We ran GGA-PBEsol on Pt₂Pd₃RuSi₃ in Pm and found that its D(E) averaged from about 0.2 eV below to about 0.2 eV above E_F is 0.409 states/eV per atom.